Calculations on Y2CoAgC (space group P4/mmm, no. 123) with r2SCAN yield an interband contribution to ε_2 at 0.5 eV of 50, an interband contribution to ε_2 at 0.75 eV of 28, an interband contribution to ε_2 at 1 eV of 20, an interband contribution to ε_2 at 1.25 eV of 18, an interband contribution to ε_2 at 1.5 eV of 15 and an interband contribution to ε_2 at 2 eV of 13. With r2SCAN, we obtain for CuIn3Sn (space group C2/m, no. 12) an interband contribution to ε_2 at 0.5 eV of 174, an interband contribution to ε_2 at 0.75 eV of 97, an interband contribution to ε_2 at 1 eV of 68, an interband contribution to ε_2 at 1.25 eV of 54, an interband contribution to ε_2 at 1.5 eV of 42 and an interband contribution to ε_2 at 2 eV of 22. Calculations on V2Rh9Al (space group P4/mmm, no. 123) with r2SCAN yield an interband contribution to ε_2 at 3 eV of 20 and an interband contribution to ε_2 at 5 eV of 6.1. Calculations on Ca2GaBiP (space group P21/m, no. 11) with r²SCAN+rVV10 yield an interband contribution to ε_2 at 3 eV of 11 and an interband contribution to ε_2 at 5 eV of 8.0. With r²SCAN+rVV10, we obtain for Y4NBr3Cl2 (space group C2/m, no. 12) an interband contribution to ε_2 at 3 eV of 3.2 and an interband contribution to ε_2 at 5 eV of 1.4. Calculations on Zr5S8 (space group C2/m, no. 12) with r2SCAN yield an interband contribution to ε_2 at 0.5 eV of 17, an interband contribution to ε_2 at 0.75 eV of 16, an interband contribution to ε_2 at 1 eV of 14, an interband contribution to ε_2 at 1.25 eV of 13, an interband contribution to ε_2 at 1.5 eV of 7.6 and an interband contribution to ε_2 at 2 eV of 3.3. With r2SCAN, we obtain for La2IrCu3 (space group Fmmm, no. 69) an interband contribution to ε_2 at 0.5 eV of 62, an interband contribution to ε_2 at 0.75 eV of 45, an interband contribution to ε_2 at 1 eV of 26, an interband contribution to ε_2 at 1.25 eV of 21, an interband contribution to ε_2 at 1.5 eV of 20 and an interband contribution to ε_2 at 2 eV of 19. With r2SCAN, we obtain for HfNbB4 (space group P6/mmm, no. 191) an interband contribution to ε_2 at 3 eV of 13 and an interband contribution to ε_2 at 5 eV of 8.7. Calculations on Ca2Pd4SnGe3 (space group P-4m2, no. 115) with r2SCAN yield an interband contribution to ε_2 at 0.5 eV of 56, an interband contribution to ε_2 at 0.75 eV of 57, an interband contribution to ε_2 at 1 eV of 41, an interband contribution to ε_2 at 1.25 eV of 31, an interband contribution to ε_2 at 1.5 eV of 19 and an interband contribution to ε_2 at 2 eV of 10. With r2SCAN, we obtain for LiBaTl4 (space group Cmcm, no. 63) an interband contribution to ε_2 at 3 eV of 6.8 and an interband contribution to ε_2 at 5 eV of 3.5. With r2SCAN, we obtain for Rh2GeAs (space group Pmc21, no. 26) an interband contribution to ε_2 at 3 eV of 17 and an interband contribution to ε_2 at 5 eV of 12. Calculations on Y5PdGa2 (space group Pbam, no. 55) with r2SCAN yield an interband contribution to ε_2 at 3 eV of 8.4 and an interband contribution to ε_2 at 5 eV of 6.9. Calculations on Sr2Pd4Sb3P (space group P-4m2, no. 115) with r2SCAN yield an interband contribution to ε_2 at 0.5 eV of 82, an interband contribution to ε_2 at 0.75 eV of 48, an interband contribution to ε_2 at 1 eV of 35, an interband contribution to ε_2 at 1.25 eV of 24, an interband contribution to ε_2 at 1.5 eV of 14 and an interband contribution to ε_2 at 2 eV of 7.6. With r2SCAN, we obtain for RhTeS (space group P21/c, no. 14) an interband contribution to ε_2 at 0.5 eV of 66, an interband contribution to ε_2 at 0.75 eV of 36, an interband contribution to ε_2 at 1 eV of 16, an interband contribution to ε_2 at 1.25 eV of 9.4, an interband contribution to ε_2 at 1.5 eV of 8.1 and an interband contribution to ε_2 at 2 eV of 17. With r2SCAN, we obtain for CoPt4Be (space group P4/mmm, no. 123) an interband contribution to ε_2 at 0.5 eV of 77, an interband contribution to ε_2 at 0.75 eV of 59, an interband contribution to ε_2 at 1 eV of 40, an interband contribution to ε_2 at 1.25 eV of 35, an interband contribution to ε_2 at 1.5 eV of 29 and an interband contribution to ε_2 at 2 eV of 22. Calculations on Mg5InBi4 (space group C2/m, no. 12) with r²SCAN+rVV10 yield an interband contribution to ε_2 at 3 eV of 19 and an interband contribution to ε_2 at 5 eV of 6.4. With r2SCAN, we obtain for Pd3Au2Al4 (space group C2/m) an interband contribution to ε_2 at 0.5 eV of 92, an interband contribution to ε_2 at 0.75 eV of 68, an interband contribution to ε_2 at 1 eV of 18, an interband contribution to ε_2 at 1.25 eV of 8.2, an interband contribution to ε_2 at 1.5 eV of 5.0 and an interband contribution to ε_2 at 2 eV of 5.9. Calculations on V12Pt3Si (space group Pmmm, no. 47) with r2SCAN yield an interband contribution to ε_2 at 0.5 eV of 104, an interband contribution to ε_2 at 0.75 eV of 76, an interband contribution to ε_2 at 1 eV of 66, an interband contribution to ε_2 at 1.25 eV of 55, an interband contribution to ε_2 at 1.5 eV of 48 and an interband contribution to ε_2 at 2 eV of 41. Calculations on Zr5SbAs2 (space group I4/mcm) with r2SCAN yield an interband contribution to ε_2 at 3 eV of 11 and an interband contribution to ε_2 at 5 eV of 12. With r2SCAN, we obtain for TaP4 (space group C2/c, no. 15) an interband contribution to ε_2 at 0.5 eV of 31, an interband contribution to ε_2 at 0.75 eV of 21, an interband contribution to ε_2 at 1 eV of 10, an interband contribution to ε_2 at 1.25 eV of 9.9, an interband contribution to ε_2 at 1.5 eV of 13 and an interband contribution to ε_2 at 2 eV of 13. Calculations on Hf6ZnAl (space group P4/mmm) with r2SCAN yield an interband contribution to ε_2 at 0.5 eV of 70, an interband contribution to ε_2 at 0.75 eV of 52, an interband contribution to ε_2 at 1 eV of 55, an interband contribution to ε_2 at 1.25 eV of 46, an interband contribution to ε_2 at 1.5 eV of 34 and an interband contribution to ε_2 at 2 eV of 27. With r2SCAN, we obtain for BaCaPd (space group P21/m) an interband contribution to ε_2 at 3 eV of 6.5 and an interband contribution to ε_2 at 5 eV of 2.8. With r2SCAN, we obtain for Na6PdAu2 (space group R-3m, no. 166) an interband contribution to ε_2 at 3 eV of 3.0 and an interband contribution to ε_2 at 5 eV of 2.0. With r2SCAN, we obtain for Mg3ZnIn3 (space group Cmmm) an interband contribution to ε_2 at 0.5 eV of 187, an interband contribution to ε_2 at 0.75 eV of 98, an interband contribution to ε_2 at 1 eV of 46, an interband contribution to ε_2 at 1.25 eV of 31, an interband contribution to ε_2 at 1.5 eV of 20 and an interband contribution to ε_2 at 2 eV of 14.